First-principles data

The etch step H2O2(g) → H2O (near the surface, with no covalent bond to it) + O (on the site's own Si and its neighbour Si), with the surface's Si-Si (the named bond) parted (the first reaction of H2O2 near the Si-Si chain bond of (*Si)(*SiH)SiF2; once the site has reacted with 1 HF) on hydrogen-terminated silicon (110) with one Si-H bond per top-layer atom (1.25 nm² cell) was studied in HSE06-D3(BJ)//r²SCAN+rVV10 with a CCSD(T) cluster correction (remark: r2SCAN+rVV10 missed its lab check on barriers; another bond may react more easily), where its activation energy from the adsorbed state equals 0.68 eV, its transition-state energy relative to the separated reactants equals 0.39 eV and its back-reaction barrier equals 6.18 eV.